Simulation summary

W<sub>3</sub>Re<sub>7</sub> (space group P3m1) was studied in AM05, where its near-Fermi-level density of states (DOS, window half-width ≈ 0.2 eV) equals 0.925 states/eV per atom.